Task: estimate the HSE06 (partly with r2SCAN force constants) + T-matrix and Boltzmann transport result for the point defect W_C in 3C-silicon carbide (charge +2, W relaxed off the site, no free-carrier scattering) (remark: the same calculation in r2SCAN missed its lab check on dopants that give free carriers; the defect's scattering is probably a little low; may not be converged in the phonon mesh; from a small supercell, whose images affect the defect strongly).
Answer: lattice thermal conductivity (LTC) with 1 × 10^17 defects/cm^3 at room temperature 533 W/(m·K), lattice thermal conductivity κL (300 K, 1e18 defects/cm³) 489 W/(m·K), lattice thermal conductivity κl (300 K, 1e19 defects/cm³) 342 W/(m·K) and lattice thermal conductivity at room temperature for a defect concentration of 1 × 10²⁰ cm⁻³ 132 W/(m·K)

Task: estimate the HSE06 (partly with r2SCAN force constants) + T-matrix and Boltzmann transport result for the point defect Sn_Zn in ZnInGaO4 (indium gallium zinc oxide) in R3m (ordered model, charge +2, no free-carrier scattering, 1e20 defects/cm³) (remark: the same calculation in r2SCAN missed its lab check on dopants that give free carriers; the defect's scattering is probably a little low; the real, disordered material conducts heat much less well).
Answer: phonon thermal conductivity normal to the c-axis at room temperature 24.2 W/(m·K) and κph(300 K) along c 17.7 W/(m·K)